{"compound": "hexagonal GaN (gallium(III) nitride)", "space_group": "P6_3mc", "system": "N primary knock-on atom (PKA), wurtzite structure, bonded to 4 Ga, 192-atom cell at 0 K, kicked about 3° off [10-10], 59° from pointing at a bonded neighbour, on a line that passes 0.5 Å from the Ga atom 3.7 Å ahead, one trajectory after a recoil of 20.6 eV", "method": "r2SCAN molecular dynamics", "distance of the primary knock-on atom (PKA) from its initial position at 2.67 fs [Å]": 0.44, "distance of the primary knock-on atom (PKA) from its initial position at 4.02 fs [Å]": 0.66, "distance of the primary knock-on atom (PKA) from its initial position at 5.39 fs [Å]": 0.87, "distance of the primary knock-on atom (PKA) from its initial position at 8.28 fs [Å]": 1.29, "distance of the primary knock-on atom (PKA) from its initial position at 11.4 fs [Å]": 1.70, "distance of the primary knock-on atom (PKA) from its initial position at 17.7 fs [Å]": 2.41}
{"compound": "rock salt AlN with Be on 18.8% of the cation sites and compensating vacancies on 6.25% of the N sites", "system": "stress-free, one quasi-random Al39Be9N45 cell", "method": "r2SCAN+rVV10", "remark": "not checked against measurements", "unit-cell parameter a [Å]": 4.023}
{"compound": "amorphous In-Ga-O with In:Ga = 3:1", "system": "O atom (bonded to 3 In; 3.36 Å from the defect) at an O vacancy (charge 0; the missing O was bonded to 3 In; nearest metals In at 1.6 Å, In at 2.2 Å, In at 2.6 Å, In at 2.8 Å and Ga at 3.0 Å)", "method": "r2SCAN meta-GGA", "remark": "not checked against measurements; a learned potential made the glass; with the core hole its sign may differ", "initial-state O 1s binding energy relative to the average for oxygen in the defect-free film [eV]": -0.15, "initial-state ΔBE(O 1s) vs. the same atom without the defect [eV]": 0.17}
{"compound": "amorphous In-Ga-O with In:Ga = 2:1", "system": "O atom (bonded to 2 In and 1 Ga; 3.61 Å from the defect) at interstitial H (charge -1; as H on metal; nearest metals In at 1.9 Å, In at 2.0 Å, In at 2.3 Å, Ga at 3.2 Å and In at 3.3 Å)", "method": "LAK on r2SCAN geometries", "remark": "such values missed their lab check; a learned potential made the glass; usually not the lowest form at this charge", "oxygen-17 quadrupolar coupling C_Q [MHz]": 4.88}
{"compound": "amorphous Ta2O5 bearing 4.7 OH groups per square nanometer", "system": "Hf atom (in C6H16HfN2; bonded to 2 N, and to 3 O of the surface) of the adsorbed product of the step O-H* + O-Hf(NEtMe)3* → (O)2Hf(NEtMe)2* + HNEtMe (earlier: Hf(NEtMe)4 binds at O-H and loses NEtMe as HNEtMe), coverage 0.79 per nm²", "method": "HSE06 ΔSCF on r2SCAN+rVV10 geometries", "remark": "its lab check passed, but had no case like this; one small patch, and a learned potential made the glass; the surface is metastable, as it has a lower form; its calibration, in a metal, may not carry over; the product may have lower forms; less sure for a transition metal in a compound", "Hf 4f7/2 binding energy (referenced to the vacuum level of the adsorbate-free surface, calibrated to one measured line) [eV]": 20.42}
{"compound": "interstitial Ti in amorphous HfSiO4", "system": "charge +4, Fermi level at mid-gap, mean over cells' lowest sites", "method": "PBEsol on r2SCAN geometries", "remark": "not checked against measurements; a learned potential made the glass", "solution energy relative to bulk Ti [eV]": -1.15, "formation energy with μ_Ti set to the energy of an isolated Ti atom [eV]": -6.97}
{"compound": "amorphous Ga-Zn-O with Ga:Zn = 5:1", "system": "Zn atom (bonded to 5 O at 2.01 to 2.38 Å), defect-free, quenched sample 6", "method": "r2SCAN with semicore states", "remark": "such values missed their lab check; a learned potential made the glass", "⁶⁷Zn NMR quadrupolar coupling parameter C_Q [MHz]": 19.7}
{"compound": "Ir/1T-HfSe2 monolayer (single adatom)", "method": "HSE06//r2SCAN+rVV10", "remark": "the same calculation in r2SCAN+rVV10 missed its lab check on barriers", "E_a for hopping along the fast-diffusion direction [eV]": 0.370}